N on O's site next to Ti on In's site in bixbyite In2O3 [Ia-3] was studied in DFT (r2SCAN) (remark: N_O–Ti_In(+5) may not be converged), where its transition level above valence band (+5/+3) equals -0.37 eV. Cl on O's site in alpha-SrSiO3 [C2/c] (site 8f at 0.22 0.41 0.38) was studied in r²SCAN with HSE06 band edges, where its transition level above valence band (+1/-1) equals 4.50 eV and its transition level below conduction band (+1/-1) equals 1.92 eV. The Ge–Ge complex (GeAl–GeAl) in alpha-aluminum(III) oxide [R-3c] was studied in hybrid DFT (HSE06), where its transition level above valence band (+2/0) equals 5.06 eV, its transition level below conduction band (+2/0) equals 3.05 eV, its transition level above valence band (0/-2) equals 6.06 eV and its transition level below conduction band (0/-2) equals 2.05 eV. Within r²SCAN with HSE06 band edges, Fe replacing Nb (FeNb) in tetragonal Sr2GaNbO6 [I4/m] (remark: further charges may be stable) is found to have a transition level above valence band (+1/0) of 0.81 eV, a transition level below conduction band (+1/0) of 4.15 eV, a transition level above valence band (-2/-3) of 4.42 eV and a transition level below conduction band (-2/-3) of 0.54 eV. Within r²SCAN with HSE06 band edges, an O-on-F antisite (OF) in monoclinic yttrium oxide fluoride [P21/c] is found to have a transition level above valence band (0/-1) of 1.35 eV and a transition level below conduction band (0/-1) of 5.31 eV. Within hybrid DFT (HSE06), N on Se's site in Mg2HgZnSe4 [I-42m] is found to have a transition level above valence band (+1/-1) of 0.67 eV and a transition level below conduction band (+1/-1) of 1.46 eV. Within r²SCAN+rVV10 with HSE06 band edges, interstitial H in Nb2S9 [P-1] is found to have a transition level above valence band (+1/0) of 0.31 eV, a transition level below conduction band (+1/0) of 1.73 eV, a transition level above valence band (0/-1) of 0.70 eV and a transition level below conduction band (0/-1) of 1.34 eV. Within r²SCAN with HSE06 band edges, the Hf self-interstitial (Hf_i) in trigonal Hf2N2S [P-3m1] (remark: further charges may be stable) is found to have a transition level above valence band (+4/+3) of 0.55 eV, a transition level below conduction band (+4/+3) of 1.22 eV, a transition level above valence band (+3/+2) of 0.60 eV, a transition level below conduction band (+3/+2) of 1.17 eV, a transition level above valence band (+2/0) of 1.29 eV and a transition level below conduction band (+2/0) of 0.47 eV. A N interstitial (N_i) in β-gallium sesquioxide was studied in hybrid DFT (HSE06) (remark: further charges may be stable), where its transition level above valence band (+3/+1) equals 1.69 eV, its transition level below conduction band (+3/+1) equals 2.52 eV, its transition level above valence band (+1/0) equals 2.09 eV, its transition level below conduction band (+1/0) equals 2.12 eV, its transition level above valence band (0/-1) equals 4.06 eV and its transition level below conduction band (0/-1) equals 0.15 eV. Ho at the Na position in CdNaAs [Pnma] was studied in r²SCAN with HSE06 band edges (remark: further charges may be stable; 4f levels left out), where its transition level above valence band (+2/+1) equals 0.23 eV, its transition level below conduction band (+2/+1) equals 0.01 eV, its transition level above valence band (+1/0) equals 0.23 eV and its transition level below conduction band (+1/0) equals 0.00 eV. Within r²SCAN with HSE06 band edges, Al replacing Zn (AlZn) in tetragonal ordered Cd0.2Zn0.8O [I-4m2] (atomic position 4e: 0, 0, 0.39) (remark: Its formation energy is below zero at every Fermi level, so either the crystal takes up this defect in bulk, or a competing phase that would limit it isn't listed) is found to have a transition level above valence band (+1/0) of 1.86 eV and a transition level below conduction band (+1/0) of 0.02 eV. Cu vacancy in Cu2InAlTe4 [I-4] (site 2c at 0 0.5 0.25) was studied in r²SCAN+rVV10 with HSE06 band edges, where its transition level above valence band (0/-1) equals 0.05 eV and its transition level below conduction band (0/-1) equals 1.50 eV. A Na-site vacancy (VNa) in tetragonal disodium tetrasulfide [I-42d] (Wyckoff 8d, x = 0.27, y = 0.25, z = 0.12) was studied in r²SCAN with HSE06 band edges (remark: further charges may be stable), where its transition level above valence band (0/-1) equals 1.09 eV and its transition level below conduction band (0/-1) equals 2.00 eV. The Zr self-interstitial (Zr_i) in cubic Mg6ZrO8 [Fm-3m] was studied in r²SCAN with HSE06 band edges (remark: further charges may be stable; The perfect crystal gains by a distortion that a defect or a carrier set off in another calculation, so it is probably unstable at 0 K, and these numbers are for the undistorted form), where its transition level above valence band (+4/+3) equals 4.29 eV, its transition level below conduction band (+4/+3) equals 1.92 eV, its transition level above valence band (+3/+2) equals 4.78 eV, its transition level below conduction band (+3/+2) equals 1.44 eV, its transition level above valence band (+2/+1) equals 5.26 eV and its transition level below conduction band (+2/+1) equals 0.96 eV. A H interstitial (H_i) in orthorhombic Na4AgF5 [Immm] was studied in DD-RSH-CAM, where its transition level above valence band (+1/-1) equals 5.24 eV and its transition level below conduction band (+1/-1) equals 2.45 eV. An Ag-site vacancy (VAg) in 2H delafossite silver aluminium oxide was studied in r²SCAN with HSE06 band edges, where its transition level above valence band (0/-1) equals 0.14 eV and its transition level below conduction band (0/-1) equals 2.70 eV.